{"formula": "gas-phase reaction [Sn(OiPr)4]2 → 2 Sn(OiPr)4", "xc": "a collision-limit estimate on ωB97M-V//PBE0-D3(BJ)", "remark": "not checked against measurements", "log10 of the upper-bound first-order rate constant (s⁻¹) in the high-pressure limit at 200 °C": 4.7, "log10 of the upper-bound first-order rate constant (s⁻¹) in the high-pressure limit at 300 °C": 7.4, "log10 of the upper-bound first-order rate constant (s⁻¹) in the high-pressure limit at 400 °C": 9.3}
{"formula": "diamond cubic Si", "sg": "Fd-3m", "case": "As on Si's site next to interstitial F, charge +1, spin 1/2, about Cs symmetry, nucleus: Si with 3 Si at 2.34 to 2.35 Å and 1 As at 2.39 Å, 3.44 Å from the atom with the most spin", "xc": "r2SCAN on HSE06 geometries", "remark": "this charge is never the stable one; probably depends on the cell's size", "net spin within the atom's Voronoi cell [electrons]": 0.019}